DFT results

We ran a mean-field microkinetic model on r²SCAN+rVV10//rev-vdW-DF2 (worse than guessing on published processes) on thermal ALD of Ir on Ir(111) using sequential pulses of Ir(acac)3, NH₃ and H₂ (doses: 10 Pa for 2 s then 100 Pa for 10 s then 100 Pa for 10 s, with 5 s purges, acac: acetylacetonate) (remark: this model missed its lab check; the model has no sink for the precursor's carbon, so any that stays limits growth; no growth of Ir; that may be false, as this functional puts deposition too far uphill) and found that its net growth per cycle (GPC) of Ir at 100 °C is 0.00 atoms/nm² and its net growth per cycle (GPC) of Ir at 200 °C is 0.035 atoms/nm². When the Ir(acac)3/SiH₃N(CH₃)₂ thermal ALD process for IrSi on Si-terminated IrSi(011) (b < a < c) (doses: 10 Pa for 2 s then 100 Pa for 10 s, with 5 s purges, acac: acetylacetonate) is calculated with a mean-field microkinetic model on RPBE//rev-vdW-DF2 (worse than guessing on published processes) (remark: this model missed its lab check; growth from the precursor alone may be false; the model has no sink for the precursor's carbon, so any that stays limits growth; no growth of IrSi; that may be false, as this functional puts deposition too far uphill), the net growth per cycle (GPC) of Ir at 200 °C is 0.00 atoms/nm², the net growth per cycle (GPC) of Si at 200 °C is 0.00 atoms/nm², the net growth per cycle (GPC) of Ir at 300 °C is 0.00 atoms/nm², the net growth per cycle (GPC) of Si at 300 °C is 0.00 atoms/nm², the net growth per cycle (GPC) of Ir at 400 °C is 0.00 atoms/nm² and the net growth per cycle (GPC) of Si at 400 °C is 0.00 atoms/nm².